## PbCdSn$_{4}$S$_{6}$ in P2/m, at 8 gigapascals
optPBE-vdW results
volume: 22.4 Å³/atom